Simulation summary

the gas-phase dissociative electron attachment e⁻ + SiMe3(NH2) → SiMe2(NH2) + CH3⁻ was studied in CCSD(T)//ωB97X-D3(BJ) (remark: not checked against measurements), where its thermochemical threshold energy at 0 K equals 3.84 eV.
Within ωB97M-V//ωB97X-D3(BJ), the gas-phase dissociative electron attachment e⁻ + GeCpMe3 → GeMe3 + Cp⁻ (remark: not checked against measurements) is found to have a thermochemical threshold energy at 0 K of 0.98 eV.
the gas-phase DI process e⁻ + PO(OH)₂ → 2e⁻ + PO(OH)⁺ + OH was studied in r2SCAN-D4//ωB97X-D3(BJ) (remark: not checked against measurements), where its thermochemical threshold energy at 0 K equals 13.24 eV.
the gas-phase dissociative electron attachment e⁻ + ZnCl(StBu) → Zn(StBu) + Cl⁻ was studied in ωB97M-V//ωB97X-D3(BJ) (remark: not checked against measurements), where its thermochemical threshold energy at 0 K equals 0.95 eV.
H atom elimination from CH₂FCF₂ upon gas-phase electron capture to leave the C₂HF₃⁻ anion (parent molecule: 1,1,2-trifluoroethyl radical) was studied in PBE0-D3(BJ)//ωB97X-D3(BJ) (remark: not checked against measurements), where its thermochemical threshold energy at 0 K equals 2.46 eV.
the fragmentation of an isolated SiH₃(NSi₂H₆) molecule into SiH₃⁻ and NSi₂H₆ upon electron attachment was studied in ωB97M-V//ωB97X-D3(BJ) (remark: not checked against measurements), where its thermochemical threshold energy at 0 K equals 3.23 eV.
Within CCSD(T)//ωB97X-D3(BJ), the gas-phase ion-pair formation e⁻ + SiH(OMe)2 → Si(OMe)2⁺ + H⁻ + e⁻ (remark: not checked against measurements) is found to have a thermochemical threshold energy at 0 K of 9.56 eV.
Within PBE0-D3(BJ)//ωB97X-D3(BJ), the gas-phase dissociative electron attachment e⁻ + BMe2(OAc) → BMe2⁻ + OAc (remark: not checked against measurements) is found to have a thermochemical threshold energy at 0 K of 5.59 eV.
Within ωB97M-V//ωB97X-D3(BJ), the gas-phase electron-impact dissociative ionization ScI₂(OH) + e⁻ → OH⁺ + ScI₂ + 2e⁻ (remark: not checked against measurements; unsure, as CCSD(T) disagrees) is found to have a thermochemical threshold energy at 0 K of 18.28 eV.
Within r2SCAN-D4//ωB97X-D3(BJ), the gas-phase dissociative electron attachment e⁻ + AlMe(OEt) → Al(OEt) + CH3⁻ (remark: not checked against measurements) is found to have a thermochemical threshold energy at 0 K of 1.61 eV.
Within PBE0-D3(BJ)//ωB97X-D3(BJ), the gas-phase dissociative electron attachment e⁻ + SnH2Br → SnHBr + H⁻ (remark: not checked against measurements) is found to have a thermochemical threshold energy at 0 K of 1.00 eV.
the gas-phase dissociative electron attachment e⁻ + α-terpinene → C10H15⁻ (SMILES C[C](C)C1=CC=C(C)CC1) + H (parent molecule: 1-isopropyl-4-methyl-1,3-cyclohexadiene) was studied in PBE0-D3(BJ)//ωB97X-D3(BJ) (remark: not checked against measurements), where its thermochemical threshold energy at 0 K equals 2.56 eV.